Computed values

| compound | case | theory | remark | core-level C 1s binding-energy shift (relative to C bonded to N and 2 C in gaseous benzotriazole, 1.36, 1.39 and 1.41 Å from its heavy neighbours) [eV] | initial-state part of the C 1s shift (relative to C bonded to N and 2 C in gaseous benzotriazole, 1.36, 1.39 and 1.41 Å from its heavy neighbours) [eV] | final-state (screening) part of the C 1s shift (relative to C bonded to N and 2 C in gaseous benzotriazole, 1.36, 1.39 and 1.41 Å from its heavy neighbours) [eV] |
|---|---|---|---|---|---|---|
| clean α-Al2O3(0001) | C atom (bonded to N and 2 C; C-N 1.35 Å, C-C 1.40 to 1.41 Å) of intact adsorbed benzotriazole, coverage 0.73 × 10¹⁴ cm⁻² | r²SCAN ΔSCF on r²SCAN+rVV10 geometries | not checked against measurements | -0.49 | 0.33 | -0.82 |